The (101̄0) surface of beta2-ThNa₂F₆ (film thickness 10.4 Å) was studied in HSE06 hybrid DFT, where its calculated E_g^dir equals 8.620 eV.